Simulation summary

crystal  symmetry  theory  hole mass along the b-axis [mₑ]  c-axis hole effective mass [mₑ]
monoclinic Cs2HgN2O6  #12  r2SCAN  1.4  6.9